{"formula": "ScZr2Pt9", "sg": "No. 123", "xc": "r2SCAN", "ħω_p [eV]": 3.25, "Fermi velocity vF (rms) [×10⁵ m/s]": 4.53, "electrical resistivity times electron MFP [×10⁻¹⁶ Ω m²]": 24.6, "lowest plasma frequency ωp [eV]": 2.97, "highest plasma frequency ωp in any direction [eV]": 3.38, "best-axis ρλ [×10⁻¹⁶ Ω m²]": 23.9}
{"formula": "LaCu2InSn", "sg": "No. 129", "xc": "r2SCAN", "ħω_p [eV]": 4.75, "Fermi velocity vF (rms) [×10⁵ m/s]": 6.61, "electrical resistivity times electron MFP [×10⁻¹⁶ Ω m²]": 15.8, "lowest plasma frequency ωp [eV]": 4.09, "highest plasma frequency ωp in any direction [eV]": 5.05, "best-axis ρλ [×10⁻¹⁶ Ω m²]": 14.0}
{"formula": "Hf2Fe2Al", "sg": "No. 65", "xc": "r2SCAN", "ħω_p [eV]": 4.07, "Fermi velocity vF (rms) [×10⁵ m/s]": 4.31, "electrical resistivity times electron MFP [×10⁻¹⁶ Ω m²]": 14.3, "lowest plasma frequency ωp [eV]": 2.70, "highest plasma frequency ωp in any direction [eV]": 4.93, "best-axis ρλ [×10⁻¹⁶ Ω m²]": 9.61}
{"formula": "Sc6Ir5Au", "sg": "Cmmm", "xc": "r2SCAN", "ħω_p [eV]": 4.72, "Fermi velocity vF (rms) [×10⁵ m/s]": 6.23, "electrical resistivity times electron MFP [×10⁻¹⁶ Ω m²]": 14.5, "lowest plasma frequency ωp [eV]": 3.33, "highest plasma frequency ωp in any direction [eV]": 5.33, "best-axis ρλ [×10⁻¹⁶ Ω m²]": 11.7}
{"formula": "Rb2NaNiBr6", "sg": "No. 166", "xc": "r2SCAN+U+rVV10", "ħω_p [eV]": 1.26, "Fermi velocity vF (rms) [×10⁵ m/s]": 1.89, "electrical resistivity times electron MFP [×10⁻¹⁶ Ω m²]": 67.4, "lowest plasma frequency ωp [eV]": 0.43, "highest plasma frequency ωp in any direction [eV]": 1.51, "best-axis ρλ [×10⁻¹⁶ Ω m²]": 49.2}
{"formula": "GdMgAu", "sg": "P-62m", "xc": "r2SCAN", "ħω_p [eV]": 2.12, "Fermi velocity vF (rms) [×10⁵ m/s]": 2.42, "electrical resistivity times electron MFP [×10⁻¹⁶ Ω m²]": 30.7, "lowest plasma frequency ωp [eV]": 1.99, "highest plasma frequency ωp in any direction [eV]": 2.35, "best-axis ρλ [×10⁻¹⁶ Ω m²]": 24.8}
{"formula": "Ba2LaPd9", "sg": "No. 166", "xc": "r2SCAN", "ħω_p [eV]": 2.24, "Fermi velocity vF (rms) [×10⁵ m/s]": 2.84, "electrical resistivity times electron MFP [×10⁻¹⁶ Ω m²]": 32.6, "lowest plasma frequency ωp [eV]": 1.59, "highest plasma frequency ωp in any direction [eV]": 2.50, "best-axis ρλ [×10⁻¹⁶ Ω m²]": 27.5}
{"formula": "AuGaSn3", "sg": "No. 15", "xc": "r2SCAN", "ħω_p [eV]": 4.39, "Fermi velocity vF (rms) [×10⁵ m/s]": 6.43, "electrical resistivity times electron MFP [×10⁻¹⁶ Ω m²]": 17.8, "lowest plasma frequency ωp [eV]": 3.86, "highest plasma frequency ωp in any direction [eV]": 4.72, "best-axis ρλ [×10⁻¹⁶ Ω m²]": 15.5}
{"formula": "ZrV2Te6", "sg": "C2/m", "xc": "r2SCAN+rVV10", "ħω_p [eV]": 2.40, "Fermi velocity vF (rms) [×10⁵ m/s]": 3.40, "electrical resistivity times electron MFP [×10⁻¹⁶ Ω m²]": 36.2, "lowest plasma frequency ωp [eV]": 1.78, "highest plasma frequency ωp in any direction [eV]": 2.89, "best-axis ρλ [×10⁻¹⁶ Ω m²]": 27.1}
{"formula": "Sc4Co3Pt", "sg": "No. 47", "xc": "r2SCAN", "ħω_p [eV]": 4.68, "Fermi velocity vF (rms) [×10⁵ m/s]": 6.32, "electrical resistivity times electron MFP [×10⁻¹⁶ Ω m²]": 14.8, "lowest plasma frequency ωp [eV]": 4.30, "highest plasma frequency ωp in any direction [eV]": 5.16, "best-axis ρλ [×10⁻¹⁶ Ω m²]": 12.3}
{"formula": "V4SiC3", "sg": "P63/mmc", "xc": "r2SCAN", "ħω_p [eV]": 3.71, "Fermi velocity vF (rms) [×10⁵ m/s]": 2.71, "electrical resistivity times electron MFP [×10⁻¹⁶ Ω m²]": 10.5, "lowest plasma frequency ωp [eV]": 3.41, "highest plasma frequency ωp in any direction [eV]": 3.85, "best-axis ρλ [×10⁻¹⁶ Ω m²]": 9.53}
{"formula": "MgAg6Al6", "sg": "No. 191", "xc": "r2SCAN", "ħω_p [eV]": 4.84, "Fermi velocity vF (rms) [×10⁵ m/s]": 8.76, "electrical resistivity times electron MFP [×10⁻¹⁶ Ω m²]": 19.5, "lowest plasma frequency ωp [eV]": 4.79, "highest plasma frequency ωp in any direction [eV]": 4.93, "best-axis ρλ [×10⁻¹⁶ Ω m²]": 19.2}
{"formula": "ScNb5C5", "sg": "C2/m", "xc": "r2SCAN", "ħω_p [eV]": 3.17, "Fermi velocity vF (rms) [×10⁵ m/s]": 3.79, "electrical resistivity times electron MFP [×10⁻¹⁶ Ω m²]": 20.2, "lowest plasma frequency ωp [eV]": 2.99, "highest plasma frequency ωp in any direction [eV]": 3.47, "best-axis ρλ [×10⁻¹⁶ Ω m²]": 17.0}
{"formula": "CaMgPd5P2", "sg": "No. 123", "xc": "r2SCAN", "ħω_p [eV]": 3.15, "Fermi velocity vF (rms) [×10⁵ m/s]": 5.12, "electrical resistivity times electron MFP [×10⁻¹⁶ Ω m²]": 28.7, "lowest plasma frequency ωp [eV]": 3.06, "highest plasma frequency ωp in any direction [eV]": 3.31, "best-axis ρλ [×10⁻¹⁶ Ω m²]": 28.2}
{"formula": "Sc6P5S", "sg": "No. 12", "xc": "r2SCAN", "ħω_p [eV]": 3.53, "Fermi velocity vF (rms) [×10⁵ m/s]": 7.27, "electrical resistivity times electron MFP [×10⁻¹⁶ Ω m²]": 29.0, "lowest plasma frequency ωp [eV]": 3.46, "highest plasma frequency ωp in any direction [eV]": 3.63, "best-axis ρλ [×10⁻¹⁶ Ω m²]": 27.4}
{"formula": "Ba2PtAu", "sg": "No. 225", "xc": "r2SCAN", "ħω_p [eV]": 4.70, "Fermi velocity vF (rms) [×10⁵ m/s]": 7.35, "electrical resistivity times electron MFP [×10⁻¹⁶ Ω m²]": 17.1}
{"formula": "Ca2MgAu2Al3", "sg": "No. 8", "xc": "r2SCAN", "ħω_p [eV]": 4.39, "Fermi velocity vF (rms) [×10⁵ m/s]": 6.46, "electrical resistivity times electron MFP [×10⁻¹⁶ Ω m²]": 17.7, "lowest plasma frequency ωp [eV]": 3.94, "highest plasma frequency ωp in any direction [eV]": 5.00, "best-axis ρλ [×10⁻¹⁶ Ω m²]": 14.7}
{"formula": "La3Ni4Ga4", "sg": "No. 217", "xc": "r2SCAN", "ħω_p [eV]": 2.45, "Fermi velocity vF (rms) [×10⁵ m/s]": 2.84, "electrical resistivity times electron MFP [×10⁻¹⁶ Ω m²]": 25.2, "degree of transport spin polarisation [%]": 52}
{"formula": "Zr2PdN", "sg": "No. 63", "xc": "r2SCAN", "ħω_p [eV]": 3.95, "Fermi velocity vF (rms) [×10⁵ m/s]": 3.28, "electrical resistivity times electron MFP [×10⁻¹⁶ Ω m²]": 11.4, "lowest plasma frequency ωp [eV]": 3.53, "highest plasma frequency ωp in any direction [eV]": 4.56, "best-axis ρλ [×10⁻¹⁶ Ω m²]": 9.44}
{"formula": "CrNbTe4", "sg": "P2/m", "xc": "r2SCAN+rVV10", "ħω_p [eV]": 1.23, "Fermi velocity vF (rms) [×10⁵ m/s]": 2.74, "electrical resistivity times electron MFP [×10⁻¹⁶ Ω m²]": 102, "lowest plasma frequency ωp [eV]": 0.40, "highest plasma frequency ωp in any direction [eV]": 1.64, "best-axis ρλ [×10⁻¹⁶ Ω m²]": 62.9}
{"formula": "VFeNiPt", "sg": "No. 119", "xc": "r2SCAN", "ħω_p [eV]": 3.96, "Fermi velocity vF (rms) [×10⁵ m/s]": 3.18, "electrical resistivity times electron MFP [×10⁻¹⁶ Ω m²]": 11.8, "lowest plasma frequency ωp [eV]": 3.71, "highest plasma frequency ωp in any direction [eV]": 4.43, "best-axis ρλ [×10⁻¹⁶ Ω m²]": 9.92}
{"formula": "Sc3TiFe8", "sg": "R3m", "xc": "r2SCAN", "ħω_p [eV]": 3.23, "Fermi velocity vF (rms) [×10⁵ m/s]": 4.80, "electrical resistivity times electron MFP [×10⁻¹⁶ Ω m²]": 24.3, "lowest plasma frequency ωp [eV]": 3.07, "highest plasma frequency ωp in any direction [eV]": 3.31, "best-axis ρλ [×10⁻¹⁶ Ω m²]": 23.7}
{"formula": "YAuAl", "sg": "No. 189", "xc": "r2SCAN", "ħω_p [eV]": 3.51, "Fermi velocity vF (rms) [×10⁵ m/s]": 4.30, "electrical resistivity times electron MFP [×10⁻¹⁶ Ω m²]": 18.9, "lowest plasma frequency ωp [eV]": 2.85, "highest plasma frequency ωp in any direction [eV]": 4.56, "best-axis ρλ [×10⁻¹⁶ Ω m²]": 11.4}
{"formula": "Sr2PdAu3", "sg": "No. 25", "xc": "r2SCAN", "ħω_p [eV]": 4.54, "Fermi velocity vF (rms) [×10⁵ m/s]": 7.87, "electrical resistivity times electron MFP [×10⁻¹⁶ Ω m²]": 19.3, "lowest plasma frequency ωp [eV]": 3.71, "highest plasma frequency ωp in any direction [eV]": 5.20, "best-axis ρλ [×10⁻¹⁶ Ω m²]": 14.1}
{"formula": "CuPtPSe2", "sg": "No. 36", "xc": "r2SCAN", "ħω_p [eV]": 1.01, "Fermi velocity vF (rms) [×10⁵ m/s]": 3.05, "electrical resistivity times electron MFP [×10⁻¹⁶ Ω m²]": 160, "lowest plasma frequency ωp [eV]": 0.80, "highest plasma frequency ωp in any direction [eV]": 1.23, "best-axis ρλ [×10⁻¹⁶ Ω m²]": 119}
{"formula": "CoPt2", "sg": "No. 71", "xc": "r2SCAN", "ħω_p [eV]": 6.06, "Fermi velocity vF (rms) [×10⁵ m/s]": 5.47, "electrical resistivity times electron MFP [×10⁻¹⁶ Ω m²]": 8.54, "lowest plasma frequency ωp [eV]": 5.02, "highest plasma frequency ωp in any direction [eV]": 7.36, "best-axis ρλ [×10⁻¹⁶ Ω m²]": 5.65}
{"formula": "La2Pt4In5", "sg": "No. 69", "xc": "r2SCAN", "ħω_p [eV]": 3.59, "Fermi velocity vF (rms) [×10⁵ m/s]": 5.70, "electrical resistivity times electron MFP [×10⁻¹⁶ Ω m²]": 23.3, "lowest plasma frequency ωp [eV]": 2.78, "highest plasma frequency ωp in any direction [eV]": 4.00, "best-axis ρλ [×10⁻¹⁶ Ω m²]": 19.7}
{"formula": "Hg2NbF6", "sg": "P-31m", "xc": "r2SCAN+rVV10", "ħω_p [eV]": 3.09, "Fermi velocity vF (rms) [×10⁵ m/s]": 9.54, "electrical resistivity times electron MFP [×10⁻¹⁶ Ω m²]": 48.9, "lowest plasma frequency ωp [eV]": 0.10, "highest plasma frequency ωp in any direction [eV]": 3.79, "best-axis ρλ [×10⁻¹⁶ Ω m²]": 32.6}
{"formula": "Y2Ni4GeP3", "sg": "No. 115", "xc": "r2SCAN", "ħω_p [eV]": 3.78, "Fermi velocity vF (rms) [×10⁵ m/s]": 4.09, "electrical resistivity times electron MFP [×10⁻¹⁶ Ω m²]": 15.2, "lowest plasma frequency ωp [eV]": 2.79, "highest plasma frequency ωp in any direction [eV]": 4.18, "best-axis ρλ [×10⁻¹⁶ Ω m²]": 12.6}
{"formula": "Ba3Ta2N5F2", "sg": "I4/mmm", "xc": "r2SCAN", "ħω_p [eV]": 2.16, "Fermi velocity vF (rms) [×10⁵ m/s]": 3.98, "electrical resistivity times electron MFP [×10⁻¹⁶ Ω m²]": 46.5, "lowest plasma frequency ωp [eV]": 0.06, "highest plasma frequency ωp in any direction [eV]": 2.64, "best-axis ρλ [×10⁻¹⁶ Ω m²]": 31.0}
{"formula": "Hf2TiNi4Si4", "sg": "Immm", "xc": "r2SCAN", "ħω_p [eV]": 1.83, "Fermi velocity vF (rms) [×10⁵ m/s]": 2.85, "electrical resistivity times electron MFP [×10⁻¹⁶ Ω m²]": 53.9, "lowest plasma frequency ωp [eV]": 1.21, "highest plasma frequency ωp in any direction [eV]": 2.09, "best-axis ρλ [×10⁻¹⁶ Ω m²]": 44.5}
{"formula": "V2CrIr2CuAl2", "sg": "P-4m2", "xc": "r2SCAN", "ħω_p [eV]": 2.49, "Fermi velocity vF (rms) [×10⁵ m/s]": 2.85, "electrical resistivity times electron MFP [×10⁻¹⁶ Ω m²]": 25.7, "lowest plasma frequency ωp [eV]": 0.82, "highest plasma frequency ωp in any direction [eV]": 2.99, "best-axis ρλ [×10⁻¹⁶ Ω m²]": 18.0}